Computed values

Q: What does DFT-r2SCAN give for Zr4N3 (R3m) (-0.8% biaxial strain parallel to (0001))?
A: The calculated band gap is 0.00 eV.

Q: What does vdW-DF2 give for Hf2TiTe6 (C2/m)?
A: The density of states within about 0.2 eV of the Fermi level is 0.339 states/eV per atom.

Task: estimate the BEEF-vdW result for NaHTe (P4/nmm) (remark: doubtful: it relaxed to a cell whose proportions differ from the given one's by over 8%).
Answer: lowest optical phonon at the zone centre (negative if imaginary) 44.27 cm⁻¹, onset of strong absorption (10 per μm) 3.956 eV, reflectance at 589 nm 13.04 %, refractive index at 589 nm 2.130, extinction coefficient at 589 nm 0.004 and refractive index at 193 nm 1.477

Q: What does DFT-HSE06 give for BaSiP2O8 (C2/m)?
A: The calculated band gap is 7.43 eV.

Task: estimate the DFT-r2SCAN result for Heusler NbCo2Al (Fm-3m).
Answer: volume 13.1 Å³ per atom

Task: estimate the DFT-HSE06 result for Pb2ZrO2Se2 (I4/mmm).
Answer: electron effective mass 0.30 electron masses

Task: estimate the MS2 result for Rb2LiCrH6 (P-3m1).
Answer: magnetic moment 0.30 μB per atom

Q: What does DFT-r2SCAN give for Hg2Cd3S4Te (R3m) (+2.25% biaxial strain parallel to (10-10))?
A: The strain normal to the (10-10) plane is -2.543 %.

Task: estimate the PBEsol+DMFT result for CoPt3 (P4/nmm).
Answer: largest lasting moment of a d shell in the paramagnet 1.306 μB, largest instantaneous moment of a d shell 1.799 μB and mass enhancement of the quasiparticles 2.453

Task: estimate the DFT-PBEsol result for Sc3AlGaN5 (Imm2).
Answer: lowest optical phonon at the zone centre (negative if imaginary) 78.55 cm⁻¹

Q: What does DFT-PBEsol give for Cs2N3I (P4/mbm) (remark: doubtful)?
A: The hole mass (harmonic mean over directions) is 1.377 m_e.

Task: estimate the DFT-r2SCAN result for Ag7In (Pmmm) (on the lattice of Ag7Al).
Answer: mean distance to the nearest neighbour 2.853 Å and mean distance from the In site to its 12 nearest neighbours 2.911 Å

Task: estimate the rSCAN result for NiAlPb (F-43m).
Answer: density of states within about 0.2 eV of the Fermi level 0.342 states/eV per atom and mean Fermi velocity 9.656 10⁵ m/s

Task: estimate the PBEsol+D3 result for BaBiF6 (R-3m) (at 4 GPa).
Answer: density of states within about 0.2 eV of the Fermi level 0.414 states/eV per atom

Task: estimate the DFT-PBEsol result for TaVO5 (Pmc21) ((001) plane strained biaxially by +4.5%, remaining dimensions unchanged).
Answer: energy relative to the unstrained cell 16.55 meV/atom and mean in-plane stress, positive in tension 4.651 GPa

Task: estimate the DFT-r2SCAN result for KCuPS4 (I-4).
Answer: largest spin moment on one atom 0.341 μB